DFT results

According to r²SCAN with HSE06 band edges, Mg_Al in La2ScAlO6 (space group P21/c) has a unpaired electrons (charge +1) of 0.00, a unpaired electrons (charge 0) of 1 and a unpaired electrons (charge -1) of 0.00.
At the r²SCAN with HSE06 band edges level, Ni_Cu in wurtzite-stannite Cu2CdSiS4 shows a zero phonon line (electron capture at charge +1) of 1.51 eV, a relaxation energy (electron capture at charge +1) of 0.16 eV, a mean phonon energy (electron capture at charge +1) of 40 meV, a lower bound on the Huang Rhys factor (electron capture at charge +1) of 4.0, a classical barrier to nonradiative capture (electron capture at charge +1) of 2.82 eV and an emission peak if radiative (electron capture at charge +1) of 1.35 eV.
According to r²SCAN+rVV10, Cs4PbO4 (101) (space group P21/c) (outermost layer 2 O, subsurface O) has an outer atoms move out from slab middle (O) of -0.61 Å.
According to r²SCAN with HSE06 band edges, Se_S in Ag2Ga2Se3S (space group C2) (under the most favorable growth conditions for the defect) has a formation energy with Fermi level in mid gap of -0.03 eV.